Silicon-site copper (Cu_{Si}) in zinc-blende SiC (3C polytype, charge -2, spin 1/2, about C1 symmetry, nucleus: C with 3 Si at 1.81 to 1.83 Å and 1 Cu at 2.02 Å, 2.02 Å from the atom with the most spin) was studied in r²SCAN on HSE06 geometries, where its net spin on the atom (in its Voronoi cell) equals 0.122 electrons.

Hafnium-site aluminum adjacent to hafnium-site niobium (Al_{Hf}–Nb_{Hf}) in monoclinic HfO₂ (charge +1, spin 1/2, about C1 symmetry, nucleus: Al with 6 O at 1.84 to 2.09 Å, part of the defect, 2.07 Å from the atom with the most spin) was studied in HSE06 (remark: a lower, rearranged state exists), where its net spin on the atom (in its Voronoi cell) equals -0.008 electrons, its net s spin on the atom (in its PAW sphere) equals -0.002 electrons, its net p spin on the atom (in its PAW sphere) equals -0.003 electrons and its net d spin on the atom (in its PAW sphere) equals -0.002 electrons.

Al on Zr's site next to Y on Hf's site in HfZrO4 (Pc) (polar orthorhombic phase, Hf and Zr in alternate (001) planes, charge -1, spin 1/2, about C1 symmetry, nucleus: Y with 7 O at 2.14 to 2.43 Å, part of the defect, 2.43 Å from the atom with the most spin) was studied in PBEsol on HSE06 geometries (remark: this charge is never the stable one), where its net spin on the atom (in its Voronoi cell) equals -0.003 electrons.

Within PBEsol on HSE06 geometries, a vacancy of O next to a vacancy of Y in cubic Y2O3 (Ia-3) (charge -2, spin 1/2, on the Y site with 6 O at a mean 2.28 Å, about C1 symmetry, nucleus: Y with 5 O at 2.11 to 2.34 Å, 3.7 Å from the atom with the most spin) is found to have a net spin on the atom (in its Voronoi cell) of 0.132 electrons.

Within r²SCAN on HSE06 geometries, a substitutional gold atom adjacent to a substitutional indium atom (Au_{Si}–In_{Si}) in diamond cubic Si (Fd3̄m, no. 227) (charge -1, spin 1/2, about Cs symmetry, nucleus: Si with 3 Si at 2.32 to 2.35 Å and 1 Au at 2.35 Å, 4.13 Å from the atom with the most spin) is found to have a net spin on the atom (in its Voronoi cell) of 0.003 electrons.

Within HSE06, germanium-site yttrium adjacent to a vacancy on the oxygen sublattice (Y_{Ge}–V_{O}) in α-quartz GeO₂ (P3₁21, no. 152) (charge 0, spin 1/2, about C1 symmetry, nucleus: Y with 6 O at 2.07 to 3.01 Å, part of the defect, 3.47 Å from the atom with the most spin) (remark: this charge is never the stable one) is found to have a net spin on the atom (in its Voronoi cell) of 0.002 electrons, a net s spin on the atom (in its PAW sphere) of 0.001 electrons, a net p spin on the atom (in its PAW sphere) of 0.001 electrons and a net d spin on the atom (in its PAW sphere) of 0.001 electrons.

Tin-site gallium adjacent to tin-site gallium (Ga_{Sn}–Ga_{Sn}) in rutile SnO₂ (P4₂/mnm, no. 136) (charge -1, spin 1/2, about Cs symmetry, nucleus: Sn with 6 O at 2.06 to 2.08 Å, 4.68 Å from the atom with the most spin) was studied in DD-PBE0 on HSE06 geometries, where its net spin on the atom (in its Voronoi cell) equals -0.001 electrons.

Within PBEsol on HSE06 geometries, titanium at an interstitial site (Tiᵢ) in zinc-blende GaAs (charge +2, spin 1, about C3v symmetry, nucleus: Ga with 4 As at 2.44 to 2.49 Å, 4.7 Å from the atom with the most spin, mean of 6 alike) is found to have a net spin on the atom (in its Voronoi cell) of 0.006 electrons.

Within HSE06, Cl on O's site next to Si on Zr's site in monoclinic ZrO2 (P21/c) (charge 0, spin 1/2, on the O site with 3 Zr at a mean 2.09 Å, about C1 symmetry, nucleus: Zr with 7 O at 2.05 to 2.32 Å, 5.65 Å from the atom with the most spin) (remark: this charge is never the stable one) is found to have a net spin on the atom (in its Voronoi cell) of 0.007 electrons, a net s spin on the atom (in its PAW sphere) of 0.002 electrons and a net d spin on the atom (in its PAW sphere) of 0.005 electrons.

Within DD-PBE0 on HSE06 geometries, a vacancy on the oxygen sublattice adjacent to hydrogen at an interstitial site (V_{O}–Hᵢ) in hexagonal La₂O₃ (P3̄m1, no. 164) (charge -3, spin 1, on the O site with 4 La at a mean 2.39 Å, about C3v symmetry, nucleus: La with 7 O at 2.36 to 2.87 Å and 1 H at 2.38 Å, 3.76 Å from the atom with the most spin) (remark: not fully relaxed) is found to have a net spin on the atom (in its Voronoi cell) of 0.001 electrons.

Aluminum-site molybdenum (Mo_{Al}) in 2H-AlN (charge +1, spin 1, about C3v symmetry, nucleus: Mo with 4 N at 1.96 to 2.06 Å, part of the defect and with the most spin) was studied in DD-PBE0 on HSE06 geometries, where its net spin on the atom (in its Voronoi cell) equals 1.560 electrons.

Within HSE06, a nitrogen-vacancy complex (N_{Ge}–V_{Ge}) in diamond-cubic Ge (Fd3̄m, no. 227) (at the measured lattice, charge -2, spin 1/2, about Cs symmetry, nucleus: Ge with 4 Ge at 2.46 to 2.50 Å, 4.44 Å from the atom with the most spin, mean of 2 alike) (remark: probably depends on the cell's size; sensitive to the k-mesh) is found to have a net spin on the atom (in its Voronoi cell) of 0.014 electrons, a net s spin on the atom (in its PAW sphere) of 0.002 electrons and a net p spin on the atom (in its PAW sphere) of 0.007 electrons.

Within r²SCAN on HSE06 geometries, silicon-site chromium (Cr_{Si}) in zinc-blende SiGe (an ordered alloy, charge 0, spin 1, about Td symmetry, nucleus: Ge with 3 Si at 2.39 Å and 1 Cr at 2.48 Å, 2.48 Å from the atom with the most spin, mean of 4 alike) (remark: may be spin-contaminated) is found to have a net spin on the atom (in its Voronoi cell) of -0.155 electrons.

Silicon-site phosphorus adjacent to hafnium-site titanium (P_{Si}–Ti_{Hf}) in HfSiO₄ (I4₁/amd, no. 141) (charge -2, spin 1/2, about C1 symmetry, nucleus: P with 3 O at 1.56 to 1.59 Å and 1 Si at 2.30 Å, part of the defect, 2.95 Å from the atom with the most spin) was studied in PBEsol on HSE06 geometries, where its net spin on the atom (in its Voronoi cell) equals 0.001 electrons.

Within PBEsol on HSE06 geometries, nitrogen-site arsenic adjacent to gallium-site cadmium (As_{N}–Cd_{Ga}) in α-GaN (charge 0, spin 1/2, about Cs symmetry, nucleus: Cd with 3 N at 2.12 to 2.13 Å and 1 As at 2.47 Å, part of the defect, 2.47 Å from the atom with the most spin) is found to have a net spin on the atom (in its Voronoi cell) of 0.099 electrons.

In on P's site in zinc-blende InP (F-43m) (charge 0, spin 1, about C3v symmetry, nucleus: In with 4 P at 2.54 to 2.56 Å, 6.56 Å from the atom with the most spin, mean of 3 alike) was studied in DD-PBE0 on HSE06 geometries, where its net spin on the atom (in its Voronoi cell) equals 0.008 electrons.